Simulation summary

Within HSE06, Si2ON2 in Cmc21 is found to have a computed band gap of 6.60 eV.